Crystal & System & Functional & Remark & Result \\
\hline
decomposition of chemisorbed or physisorbed SiClF₃ to surface-bound SiClF₂ and F on Ni/Si-terminated NiSi(111) & - & RPBE//rev-vdW-DF2 & the saddle is mainly another motion than the bond's breaking & energy of the transition state relative to the gas-phase reactant 1.06 eV \\
PH₃ adsorbed on Si(100)-(2×1) with one NH₂ and one H per dimer, all NH₂ on the same side of the row & intact molecule, surface coverage 0.85 nm^-2 & r2SCAN+rVV10 & - & shortest nonbonded distance from adsorbate P to surface H 2.85 Å; largest change in P-H bond length on adsorption -0.004 Å \\